* Lu₂VO₄(AsO₄) (space group I4̄m2, No. 119): r²SCAN+rVV10 compression modulus 156 GPa
* ZnSb2O4 (space group P42/mbc), (100) surface: r2SCAN surface energy σ 0.37 J/m2
* AgCuGaAlS₄ (space group I4̄, No. 82): r²SCAN+rVV10 net spin moment 0.00 μ_B/atom
* Sr₂ThGe₄O₁₂ (space group P4/nbm, No. 125): r2SCAN density ρ 5.22 g/cm³, energy relative to competing phases 17 meV/atom, cohesive energy E_c 5.66 eV atom⁻¹
* CsLi₂Sb (space group P3̄m1, No. 164): r²SCAN+rVV10 area-weighted mean surface energy from the Wulff construction 0.15 J/m2, proportion of the equilibrium particle surface occupied by the dominant facet type 67 %, flatness of the equilibrium crystal shape 3.97, elongation of the Wulff polyhedron 1, formation energy of a 5-nanometer particle -0.577 eV atom⁻¹
* MgHfGe₃O₉ (space group R3̄, No. 148): r2SCAN cell volume per atom 10.1 Å³ per atom
* Mg9W12(OH)2S24I4Cl12 (space group P3): r2SCAN calculated energy band gap 1.82 eV
* Sc₂CuAl(111) surface (space group Fm3̄m, No. 225): r2SCAN WF 3.06 eV
* MgMo₃ (space group P4/nmm, No. 129): r2SCAN G-modulus 65 GPa, tensile modulus 167 GPa
* In4Te3 (space group Pnnm): r²SCAN+rVV10 density ρ 6.22 g/cm³, energy relative to competing phases -1 meV/atom, cohesive energy E_c 2.96 eV atom⁻¹
* LiBO₂ (space group P3₁21, No. 152): r2SCAN net spin moment 0.00 μ_B/atom
* WTeSe (space group R3m): r²SCAN+rVV10 heat of formation -0.32 eV atom⁻¹